InN; PBEsol on HSE06 bands+SOC; hole mobility within the (001) plane at 300 K: 57.31 cm²/Vs; out-of-plane (c-axis) hole mobility at 300 K: 48.27 cm²/Vs; 300 K mobility of holes in the loading direction: 57.31 cm²/Vs; average hole mobility perpendicular to the stress at 300 K: 52.79 cm²/Vs [measured: hole mobility = 30 cm²/(V s) (wurtzite, 300 K)]
orthorhombic La2HfO5 (space group Cmcm, #63); r2SCAN+rVV10; calculated E_g^dir: 3.931 eV
orthorhombic LaPdAs (space group Cmcm, #63); DFT (PBEsol); volume per atom: 21.7 Å^3/atom
monoclinic Cd2Hg3ZnS6 (space group Cm, #8); GAM; volume per atom: 26.4 Å^3/atom
MgHfIrIn (space group F-43m); RPA@r2SCAN; enthalpy of formation: -0.38 eV/atom
trigonal Sr2SnSe3 (space group P-3m1, #164); MACE-MPA-0 (machine-learned potential); enthalpy of formation: -1.50 eV/atom
tetragonal CaMgSbH (space group P4/nmm, #129), lattice parameters set to CaMgBiH values; DFT (PBEsol) (remark: without LO-TO splitting); top zone-centre optical mode: 750 cm-1
orthorhombic V3Mo2 (space group Fmmm, #69); r2SCAN meta-GGA; volume per atom: 14.1 Å^3/atom